First-principles data

At the DFT-r2SCAN level, V₃MoO₆ (vanadium molybdenum oxide) [R32] shows a D_calc of 5.59 g/cm^3, a decomposition energy (negative if stable) of 34 meV atom⁻¹ and a cohesive energy of the solid of 6.10 eV per atom.
At the r2SCAN+rVV10 level, the Ca-Al-Bi compound Ca₅Al₂Bi₆ [Pbam] shows a net spin moment of 0.0 μB per atom.
According to DFT-r2SCAN, the (061) surface of ScGe2 [Cmcm] has a γ_surf of 1.0 J m⁻².
At the DFT-r2SCAN level, GdRuSb₂ (gadolinium ruthenium antimonide) [P4/nmm] shows a ΔHf of -0.7 eV per atom.
At the DFT-r2SCAN level, OsGe (osmium germanide) [P2₁3] shows a D_calc of 14.81 g/cm^3, a decomposition energy (negative if stable) of 170 meV atom⁻¹ and a cohesive energy of the solid of 5.88 eV per atom.
According to r2SCAN+rVV10, InAs₄Te₇ [P3̄m1] has a bulk modulus B of 37 GPa.
At the DFT-r2SCAN level, ScPt₇Ge₂ (scandium platinum germanide) [I4/mmm] shows a D_calc of 15.89 g/cm^3, a decomposition energy (negative if stable) of 14 meV atom⁻¹, a cohesive energy of the solid of 5.88 eV per atom and a N(EF) of 0.27 per eV per atom.
At the r2SCAN+rVV10 level, Sc₃N₂S [P6₃/mmc] shows a net spin moment of 0.0 μB per atom.
At the r2SCAN+U level, lithium chromium pyrophosphate (LiCrP₂O₇) [C2] shows a computed bandgap of 3.5 eV.
At the HSE06+D3 level, BiNdO₂Br₂ [P4mm] shows a phonon thermal conductivity along a at 300 K from the BTE with HSE06 force constants of 4.82 W/(m K), a phononic thermal conductivity κph parallel to the crystallographic b axis at 300 K from the BTE at the HSE06 level of 4.82 W/(m K), a HSE06 κph(300 K) along the crystallographic c axis from the Peierls–Boltzmann equation of 0.91 W/(m K), a fraction of the scattering of heat-carrying phonons arising from four-phonon (4ph) processes in an HSE06 Boltzmann transport calculation at 300 K of 10.1 %, a maximum directional lattice thermal conductivity κ_lat at T = 300 K (BTE with HSE06 force constants) of 4.82 W/(m K) and a κ-weighted median phonon MFP (HSE06, BTE, 300 K) of 12.7 nm.
According to DFT-r2SCAN, Bi₃MgO₆ (bismuth magnesium oxide) [R3̄] has an average volume per atom of 15 Å³/atom.
According to DFT-r2SCAN, KAlTe₂ (potassium aluminum telluride) [I4/mcm] has a ΔHf of -1.0 eV per atom.
According to r2SCAN+rVV10, α-vanadia [Pmmn] has a D_calc of 3.50 g/cm^3, a decomposition energy (negative if stable) of 13 meV atom⁻¹ and a cohesive energy of the solid of 5.94 eV per atom. Experiment gives V2O5 (Pmmn) a density of 3.36 g/cm³ (293 K) and a cohesive energy of 5.6292 eV per atom (0 K).
At the r2SCAN+rVV10 level, BaZnAsF [P4/nmm] shows a D_calc of 5.85 g/cm^3, a decomposition energy (negative if stable) of -30 meV atom⁻¹ and a cohesive energy of the solid of 4.11 eV per atom.
According to r2SCAN+rVV10, MgPd₃As (magnesium palladium arsenide) [C2/m] has a modulus of rigidity of 42 GPa and a Young's modulus E of 115 GPa.
At the r2SCAN+rVV10 level, Cu2SiTe3 [Cc] shows a D_calc of 5.82 g/cm^3, a decomposition energy (negative if stable) of 21 meV atom⁻¹ and a cohesive energy of the solid of 3.52 eV per atom. Experiment gives Cu2SiTe3 (cubic or tetragonal) a density of 5.47 g/cm³ (300 K).